First-principles data

[DFT-HSE06] tetragonal ordered Ba0.8Ca0.2Te [I4/mmm], +0.8% biaxial strain parallel to (110): theoretical direct gap E_g,dir = 2.285 eV, E_strain = 1.295 meV/atom, ⟨σ_∥⟩ (tension positive) = 0.608 GPa
[DFT-HSE06] cubic Ba2TiPtO6 [Fm-3m], keeping the Ba2ZrPtO6 lattice: theoretical direct gap E_g,dir = 2.204 eV
[DFT (LDA)] rhombohedral KAsF6 [R-3], +1.5% [0001] uniaxial strain: theoretical direct gap E_g,dir = 4.772 eV
[DFT-r2SCAN] tetragonal KCd2InSe4 [I-42m]: theoretical direct gap E_g,dir = 1.068 eV